Calculations on a substitutional Nb atom in Si (silicon) (charge 0, spin 1/2, about D2d symmetry, nucleus: Si with 3 Si at 2.34 to 2.35 Å and 1 Nb at 2.51 Å, 2.51 Å from the atom with the most spin, mean of 4 alike) with r2SCAN on HSE06 geometries yield a net spin on the atom (in its Voronoi cell) of 0.018 electrons.